Computed values

crystal  symmetry  case  method  calculated E_g [eV]
tetragonal SnCl₂F  I4/mmm  -  B1WC  2.3
orthorhombic NiZrSi₃  Cmmm  at 12 GPa  HSE06  0.0
tetragonal Fe₂SrBaO₆  P4/mmm  +6.75% shear deformation between [001] and [100]  HSE06  0.0
MgLa2SiS6  R-3  -  HSE06  2.2
rhombohedral Be₂BO₃H  R3̄c  biaxially strained by -3% in the (0001) plane  mTASK  10.2
tetragonal Ni₂TiHfGe₄  P4mm  -  HSE06  0.0
orthorhombic Co₂La₂Mg  Cmmm  spin polarisation off  PBEsol  0.0
orthorhombic MnSr₂F₆  Cmce  lattice fixed to that of Sr₂CuF₆  GW (G0W0 from r2SCAN)  6.6
tetragonal B₂CSe  I4̄2d  -  WC  0.6
orthorhombic CuBiBaTe₃  Cmcm  -  HSE06  1.5
tetragonal AgWHf  P4/nmm  lattice fixed to that of HfTaAg  HSE06  0.0
tetragonal Ag₁₀TiHf  I4/mmm  -1% uniaxial strain parallel to [001]  AM05  0.0